Simulation summary

thallium bismuth diselenide (TlBiSe2) in #194; HSE06 with spin-orbit coupling; bandgap calculated using HSE06 with SOC 0.06 eV; signed inversion gap at the HSE06 level (positive if normal, negative if inverted) 0.06 eV; HSE06 topological band gap 0.00 eV
Ba3Sc4O9 in #148; r2SCAN; B0 132 GPa
AgFePt2O6 in C2/m; r2SCAN+U; calculated energy gap 1.71 eV
Tl4In8SnSi2Te19 in #5; r2SCAN+rVV10; elastic shear modulus 10 GPa; tensile modulus 26 GPa
Y3Re7In2 in R-3m; r2SCAN; elastic shear modulus 70 GPa; tensile modulus 187 GPa
LiP3 in #1; r2SCAN; net spin moment 0.00 μ_B/atom
Mn2Al3Ge in #4; r2SCAN; ρ 5.13 g cm⁻³; energy of cohesion 3.68 eV per atom; D(EF) 0.312 per eV per atom
KMgAs in #129, temperature: 300; HSE06; phonon thermal conductivity along c at 300 K from Boltzmann transport calculations with the HSE06 hybrid functional 1.80 W/m-K
Y2NF3(100) slab in #115; r2SCAN; VBM depth below vacuum 3.82 eV
Pd2Al2O7 in #12; HSE06; calculated energy gap 3.14 eV
Ga5As5H5I2BrCl2 in P3m1, gap: HSE06, wavelength: 589, thickness: 500; HSE06 (with r2SCAN's spin-orbit coupling added); calculated fundamental gap including spin–orbit effects 0.93 eV; calculated direct–fundamental bandgap difference ΔEg with spin-orbit coupling (SOC) 0.00 eV
Ta2VRe2 in I4/mmm; PBEsol; phonon contribution to the resistivity at T = 300 K along the best-conducting axis, including spin-orbit effects 5.02 μΩ-cm; ratio of the largest to the smallest principal resistivity with spin-orbit coupling (SOC) 2.00; phonon-limited resistivity at 77 K from the Ziman formula, including spin-orbit coupling 0.77 μΩ-cm; temperature coefficient of resistivity (TCR) due to electron-phonon scattering at 300 K, including spin-orbit interaction 0.375 % per K; Drude electron collision time at 300 K with spin-orbit effects included 32.7 fs; unscreened plasma energy ħω_p (PBEsol, spin-orbit interaction included) 4.98 eV